DFT results

compound  symmetry  theory  lattice constant a [Å]  lattice constant b [Å]  lattice constant c [Å]  β of the conventional cell [°]
V2W2MoC3N2  Cm  DFT (r2SCAN)  12.12  2.857  5.634  95.22